DFT results

| Crystal | System | Functional | Remark | Standard deviation over samples of the lowest formation energy plus long-range migration barrier (charge +1) [eV] |
|---|---|---|---|---|
| hydrogen interstitial defect in a-In-Ga-O, In/Ga = 1/2 | E_F = E_CBM, μ = ½E(H2) | HSE06 | a learned potential made the glass; the activation energy is too high, to judge by measurements | 0.08 |